Calculated properties

At the HISS level, the S_O substitutional defect near the interface of amorphous HfO₂ on 1L WS₂ (3.0 Å from interface 1 in a-HfO₂, coordinated by 3 Hf) (remark: one site in one model; includes a wider rearrangement of the stack; not converged with the cell's size; the same calculation in HSE06 missed its lab check) shows a defect level (+4/0) above the valence band edge of monolayer WS₂ of 1.04 eV.